According to r2SCAN meta-GGA, BaPd2H4 [I4_1/a] has a λ_dip (reflectance) of 500 nm and a reflectance at the local minimum of the reflection spectrum of 25 %.

At the r2SCAN meta-GGA level, LiSrSnN [I4mm] shows a λ_dip (reflectance) of 560 nm and a reflectance at the local minimum of the reflection spectrum of 24 %.

According to r2SCAN meta-GGA, Zr2VAlN [P4/mmm] has a λ_dip (reflectance) of 530 nm and a reflectance at the local minimum of the reflection spectrum of 48 %.

According to r2SCAN meta-GGA, Mg4Rh [Pbam] has a λ_dip (reflectance) of 480 nm and a reflectance at the local minimum of the reflection spectrum of 57 %.

At the r2SCAN meta-GGA level, Zr6AlTe2 [P-62m] shows a λ_dip (reflectance) of 460 nm and a reflectance at the local minimum of the reflection spectrum of 42 %.

At the r2SCAN meta-GGA level, Cu9S8 [Fm-3m] shows a λ_dip (reflectance) of 560 nm and a reflectance at the local minimum of the reflection spectrum of 26 %.

According to r2SCAN meta-GGA, ThRu2SiC [Cmcm] has a λ_dip (reflectance) of 600 nm and a reflectance at the local minimum of the reflection spectrum of 48 %.

At the r2SCAN meta-GGA level, La4NiIr2 [C2/m] shows a λ_dip (reflectance) of 480 nm and a reflectance at the local minimum of the reflection spectrum of 38 %.

At the r2SCAN meta-GGA level, LaMgAl [P6_3/mmc] shows a λ_dip (reflectance) of 670 nm and a reflectance at the local minimum of the reflection spectrum of 57 %.

At the r2SCAN meta-GGA level, Ba2Au2Al6Si3 [I4mm] shows a λ_dip (reflectance) of 650 nm and a reflectance at the local minimum of the reflection spectrum of 52 %.

At the r2SCAN meta-GGA level, Mn2RhAuN [P4/mmm] shows a λ_dip (reflectance) of 600 nm and a reflectance at the local minimum of the reflection spectrum of 49 %.

According to r2SCAN meta-GGA, Sr2Ag3Ga4Al [P-4m2] has a λ_dip (reflectance) of 420 nm and a reflectance at the local minimum of the reflection spectrum of 46 %.

According to r2SCAN meta-GGA, CaLaNi2Al4 [Amm2] has a λ_dip (reflectance) of 620 nm and a reflectance at the local minimum of the reflection spectrum of 48 %.

According to r2SCAN meta-GGA, Ba2ZnGe3 [Fmmm] has a λ_dip (reflectance) of 700 nm and a reflectance at the local minimum of the reflection spectrum of 36 %.

At the r2SCAN meta-GGA level, CaMgIn2 [Fm-3m] shows a λ_dip (reflectance) of 460 nm and a reflectance at the local minimum of the reflection spectrum of 46 %.

At the r2SCAN meta-GGA level, MgAg2Zn [Imm2] shows a λ_dip (reflectance) of 530 nm and a reflectance at the local minimum of the reflection spectrum of 70 %.

At the r2SCAN meta-GGA level, LaYAuSi3 [Fmmm] shows a λ_dip (reflectance) of 420 nm and a reflectance at the local minimum of the reflection spectrum of 45 %.

At the r2SCAN meta-GGA level, Hf2VCo3 [R-3m] shows a λ_dip (reflectance) of 630 nm and a reflectance at the local minimum of the reflection spectrum of 56 %.

At the r2SCAN+U level, BiCu3Ni4O12 [Im-3] shows a λ_dip (reflectance) of 510 nm and a reflectance at the local minimum of the reflection spectrum of 26 %.

According to r2SCAN meta-GGA, Sr2Pd4AsP3 [P-4m2] has a λ_dip (reflectance) of 400 nm and a reflectance at the local minimum of the reflection spectrum of 18 %.

According to r2SCAN meta-GGA, Y2RuSn2 [Ibam] has a λ_dip (reflectance) of 480 nm and a reflectance at the local minimum of the reflection spectrum of 41 %.

At the r2SCAN meta-GGA level, Ba2Zn4In3Ge [P-4m2] shows a λ_dip (reflectance) of 490 nm and a reflectance at the local minimum of the reflection spectrum of 52 %.

According to r2SCAN meta-GGA, Y3Ir2PdSn3 [P-62m] has a λ_dip (reflectance) of 450 nm and a reflectance at the local minimum of the reflection spectrum of 42 %.

At the r2SCAN meta-GGA level, MnFe3Co4 [P4/mmm] shows a λ_dip (reflectance) of 520 nm and a reflectance at the local minimum of the reflection spectrum of 53 %.